Computed values

Q: What does DFT-HSE06 give for interstitial H near the interface of amorphous Al2O3 on ZnO(11-20) (2.3 Å into the ZnO layer from interface 1, coordination 1 O (q = +1) and 2 Zn (q = -1)) (remark: one site in one model; a metastable level; this method missed its lab check; includes rebonding)?
A: The position of the vertical 0 → -1 level above the top of the valence band of ZnO is 3.05 eV, the reorganization energy in the final charge state, q = 0 → -1 is 1.51 eV, the position of the vertical -1 → 0 level above the top of the valence band of ZnO is 0.42 eV, the reorganization energy in the final charge state, q = -1 → 0 is 1.12 eV and the mass-weighted atomic displacement on charge capture or emission, ΔQ (0/-1) is 6.9 amu^½ Å.